Calculated properties

With HSE06 on r2SCAN geometries, we obtain for an In atom (bonded to 5 O; 3.04 Å from the defect) at interstitial H (charge +1; as a hydroxyl; nearest metals Ga at 2.4 Å, In at 2.5 Å, In at 2.7 Å, In at 2.9 Å and In at 3.0 Å) in InGaZnO4 in the amorphous phase (remark: such values missed their lab check, which had only other elements; a learned potential made the glass; the sign means little, as η is near 1) an indium-115 quadrupolar coupling C_Q of -170 MHz. Calculations on the band of the antisymmetric deformation of CH3 bonded to Si (4 modes per cell) at the reacting site after the step O-H* + SiMe2(NMe2)2 → O-SiMe2(NMe2)* + HNMe2 on hydroxylated m-HfO2(-111) with 2.3 terminal and 2.3 bridging OH groups per nm² (cell area 1.3 nm²) with rev-vdW-DF2 (remark: such values missed their lab check in r2SCAN+rVV10; the product may have lower forms) yield a harmonic vibrational frequency (intensity-weighted average) of 1423 cm-1. With PBEsol on HSE06 geometries, we obtain for an aluminum vacancy (V_{Al}) in wurtzite aluminium nitride (charge -1, spin 1, about Cs symmetry, nucleus: N with 4 Al at 1.88 to 1.90 Å, 2.91 Å from the atom with the most spin, mean of 2 alike) a ¹⁴N isotropic hyperfine coupling constant of 1.18 MHz, a dipolar hyperfine coupling T of ¹⁴N (A∥ = A_iso + 2T) of 1.17 MHz, a ¹⁴N nuclear quadrupole coupling constant of -0.07 MHz and a net unpaired spin inside the atomic Voronoi polyhedron of 0.042 electrons. With r2SCAN + harmonic transition-state theory, we obtain for an O vacancy near the interface of amorphous HfO2 on amorphous InGaZn4O7 (6.7 Å into the amorphous InGaZn4O7 from interface 1, total charge +2, reaction: H in the O vacancy + H on a nearby anion → the vacancy + H2) (remark: one path at one site in one model; an end point may not be fully relaxed; may include a change elsewhere in the stack; only H's modes are counted, with one too many at the saddle; no tunnelling; not checked against measurements) a hydrogen-to-deuterium isotope effect on the backward reaction rate at 125 °C of 1.5 and a hydrogen-to-deuterium isotope effect on the backward reaction rate at 400 °C of 1.4. Calculations on [Ni(H2PO2)(H2O)5]⁺ in aqueous solution (octahedral, triplet, ligand bound by 1 O; ligand, in any protonation state: hypophosphite) with B3LYP-D4/C-PCM with no outer waters yield a maximum harmonic frequency ω_max of 3826 cm-1. With B3LYP-D4/C-PCM with no outer waters, we obtain for aqueous-phase [Fe(C6H5O2)(H2O)4]2+ (octahedral, sextet, ligand bound by 1 phenolic O and 1 phenolic OH, protonated at coordinated phenolic O; ligand, in any protonation state: catecholate) (remark: a ligand is largely a radical, so the oxidation state is only formal) a bond length from Fe to the ligand's phenolic O of 1.985 Å, a bond length from Fe to the ligand's phenolic OH of 2.231 Å, a d_min(Fe–OH2) of 2.084 Å and a longest Fe–OH2 bond length of 2.118 Å. Calculations on an O atom (bonded to 2 In and 1 Ga; 2.66 Å from the defect) at an O vacancy holding one H (charge +1; as H on metal; the missing O was bonded to 3 In and 1 Ga; nearest metals Ga at 1.8 Å, In at 2.2 Å, In at 2.3 Å, In at 2.3 Å and In at 3.4 Å) in amorphous In-Ga-Zn-O (In:Ga:Zn = 5:1:3) with r2SCAN meta-GGA (remark: such values missed their lab check; a learned potential made the glass) yield a ¹⁷O C_Q of 3.67 MHz and a ηQ of 0.55. Calculations on an isolated pair of neutral He and La atoms (lowest electronic state found, spin-unrestricted) with scalar-relativistic r2SCAN yield a Nα − Nβ at R = 3.25 Å of 3. With PBE0-D3(BJ), we obtain for the gas-phase reaction AlH2(iPr) → AlH2 + iPr a length of the Al-C bond to the dissociating ligand before dissociation of 1.967 Å, an overall Wiberg-Mayer bond order between the leaving ligand and the rest of the complex of 0.82, a relaxed bond force constant k_relaxed for the bond that dissociates of 213 N/m, a q_Bader(LG), reactant (LG = leaving group) of -0.74 e and a vertical electronic dissociation energy (unrelaxed fragments) of 333 kJ/mol. Calculations on the gas-phase reaction TeHCl → TeCl + H with ωB97M(2)//PBE0-D3(BJ) (remark: spin-orbit coupling is treated only roughly) yield an enthalpy of bond dissociation at 298 K of 255.8 kJ/mol. Calculations on substitutional cobalt on the aluminum site (Co_{Al}) in zinc-blende aluminium antimonide (chemical potentials referenced to the elemental phases) with HSE06 hybrid DFT (remark: a hybrid suits this metal reservoir poorly; not checked against measurements) yield a defect formation energy at mid-gap of 0.63 eV, a stable charge state q at midgap EF of -1 e, a defect formation energy ΔHD,q (q = 0, EF = EV) of 1.31 eV, a defect formation energy ΔHD,q (q = -1, EF = EV) of 1.50 eV and a defect formation energy ΔHD,q (q = -2, EF = EV) of 3.24 eV. With LAK with a full core hole on r2SCAN geometries, we obtain for an O atom (of a hydroxyl; neighbours Zn at 1.94 Å (which has 4 O), Zn at 1.97 Å (4 O), Zn at 2.09 Å (4 O); H at 1.015 Å; 1.02 Å from the defect) at interstitial H (charge +1; as a hydroxyl; nearest metals Zn at 2.4 Å, Zn at 2.5 Å, Zn at 2.5 Å, Zn at 2.5 Å and In at 2.6 Å) in amorphous In-Zn-O with In:Zn = 1:3 (1 eV broadening applied, energy calibrant: measured ZnO peak) (remark: such values missed their lab check; a learned potential made the glass) a photon energy at which the O K-edge absorption cross section first reaches 0.25 Mb of 533.75 eV, a normalized first moment of the O K-edge XAS spectrum over 528–548 eV of 540.07 eV, a 1st peak energy in O K-XANES (of 4 peaks) of 537.3 eV, an O K-edge absorption peak energy (2nd of 4 peaks) of 538.9 eV, a photon energy at the 3rd of 4 O K-edge absorption maxima of 541.6 eV and an E_peak (O K-edge XAS, peak 4 of 4) of 546.2 eV. Calculations on the etch step *AlCl + *Cl → AlCl2(g) (the Al is an adatom, and takes Cl from the terrace) on RuAl(110) with 6.0 Cl per nm² on the terrace (1.00 nm² surface cell) with r2SCAN+rVV10 (remark: its electronic state is in doubt; r2SCAN+rVV10's magnetism here may be an artefact) yield an Al-Cl separation at the saddle point (bond formed in the reaction) of 2.50 Å, an interatomic Al-Cl distance in the activated complex (bond cleaved by the reaction) of 2.75 Å, an interatomic Ru-Cl distance in the activated complex (bond cleaved by the reaction) of 3.07 Å and a lower bound on ν‡, the imaginary frequency at the saddle point of 96 cm-1. Calculations on O at an interstitial site in amorphous Ga-Zn oxide (Ga:Zn = 1:5 at. ratio) (at a site where it rests at charge 0 as a peroxide ion, with O bonded to Zn at 1.93 Å, Zn at 1.95 Å, and O bonded to Zn at 1.95 Å, Ga at 1.98 Å, Fermi level at the conduction band minimum, against ½O2) with HSE06 hybrid DFT (remark: a learned potential made the glass; not checked against measurements, and a related check on crystals missed; a single hole may be bound too weakly; one site in one model) yield an energy of formation for charge state -1 of 0.42 eV. With r2SCAN+rVV10 on r2SCAN geometries, we obtain for cobalt interstitial in amorphous InGaZnO4 (q = +2, EF = Eg/2 above the VBM, average of the lowest-energy sites of all cells) (remark: not checked against measurements; a learned potential made the glass) an E_sol (ref. bulk Co) of -1.79 eV and a solution energy relative to an isolated Co atom of -6.68 eV. Calculations on (cyclopentadienyl)tris(dimethylamido)hafnium adsorbed on a full inhibitor layer of benzotriazole (bound by benzotriazole → C6H4N3* + ½ H2; 4.7 per nm²), less one molecule per cell, on bare Cu(111) (1.48 nm² cell) with transition-state theory on optB88-vdW//r2SCAN+rVV10 (remark: not checked against measurements; with estimated vibrations) yield an Arrhenius Ea for molecular desorption at 250 °C of 0.94 eV, a 150 °C rate constant for desorption as the intact molecule, as log10(k/s⁻¹) of 7.9, a 250 °C rate constant for desorption as the intact molecule, as log10(k/s⁻¹) of 10.1 and a 350 °C rate constant for desorption as the intact molecule, as log10(k/s⁻¹) of 11.5. Calculations on the reaction Al(NMe2)2* + F* + HNMe2(g) → Al(NMe2)3* + HF(g) at a top Al atom (originally bonded to 2 O and 2 F) on amorphous Al2O3 with 7.2 F per nm² (1.11 nm² cell) with HSE06-D3(BJ)//r2SCAN+rVV10 (remark: not checked against measurements; a state may be metastable; one patch of a glass that a learned potential made; the surface is metastable, as it has a lower form) yield a reaction energy for uptake of the ligand of 1.02 eV. Calculations on Cr on Ga's site in beta-Ga2O3 (space group C2/m) (octahedral Ga site, neutral, 3 unpaired electrons, 1e20 defects/cm³, 300 K, relaxation-time approximation) with PBEsol (partly with r2SCAN force constants) + T-matrix and Boltzmann transport (remark: the same calculation in r2SCAN missed its lab check; leaves out scattering by the defect's spin or reorientation) yield a 50% accumulation frequency of the lattice thermal conductivity of 2.2 THz and a phonon mean free path (MFP) at which cumulative κ reaches 50% of the total of 75 nm. Calculations on the gas-phase reaction TaI3 → TaI2 + I with PBE0-D3(BJ) yield a length of the Ta-I bond to the dissociating ligand before dissociation of 2.622 Å, an overall Wiberg-Mayer bond order between the leaving ligand and the rest of the complex of 1.11, a relaxed bond force constant k_relaxed for the bond that dissociates of 153 N/m, a q_Bader(LG), reactant (LG = leaving group) of -0.48 e and a vertical electronic dissociation energy (unrelaxed fragments) of 368 kJ/mol. With ωB97M-V//r2SCAN+rVV10, we obtain for the reaction C5H13O2Si* + H* → C3H8 + C2H6O2Si* at a full inhibitor layer of trimethoxy(propyl)silane (bound by Si(nPr)(OMe)3 + H* → SiC5H13O2* + CH4O; 2.3 per nm²) on hydroxylated ZrO2(-111) in the monoclinic phase, with 4.5 bridging OH/nm² (1.33 nm² supercell) (remark: r2SCAN+rVV10 missed its lab check on layers' densities and losses; other bonds change too) a reaction energy to the separated products of 0.85 eV. With DFT (PBEsol), we obtain for wurtzite Al0.67Sc0.33N with substitutional Mg (2.08% of cations) and substitutional O (2.08% of anions) (relaxed lattice parameters and positions (zero stress), one Al31Sc16MgN47O SQS, no configurational averaging) (remark: the same calculation in r2SCAN+rVV10 missed its lab check) an optical dielectric constant normal to the c-axis of 5.37 and a high-frequency relative permittivity ε∞ along c of 5.68. With DFT (PBEsol), we obtain for Hf0.5Zr0.5O2 in the tetragonal P42/nmc phase (coherent with the (001) plane of the polar phase at -2% biaxial strain, in its own most stable orientation, one SQS supercell (Hf16Zr16O64)) (remark: not checked against measurements) a shortest pseudocubic lattice parameter of 4.934 Å, a second-longest pseudocubic lattice parameter of 5.137 Å and a longest pseudocubic axis of 5.192 Å. With LC-ωPBE-D3(BJ)/SMD//B3LYP-D4, we obtain for Si nitride Si-N scission by HF (Si(NH2)3-N(SiH3)2 cluster, aqueous phase) (with 3 extra explicit water molecules and 1 M etchant, via an associative route) (remark: this method missed its lab check; in ωB97M-V/SMD it lies below a neighboring minimum, so is no barrier from that side) a relative Gibbs energy of transition state 5 (Si–N scission, 25 °C, separated reactants = 0) of 8.1 kJ/mol. Calculations on the gas-phase dissociative ionization e⁻ + SiPh(OMe) → SiPh⁺ + OCH3 + 2 e⁻ with CCSD(T)//ωB97X-D3(BJ) (remark: not checked against measurements) yield a thermodynamic threshold (T = 0 K) of 11.34 eV.